DFT results

Crystal	Space group	Case	Theory	m_h* (harmonic average over directions) [m_e]
ordered ZnSe0.5S0.5	P3m1	2/2 superlattice	DFT (LDA)	0.309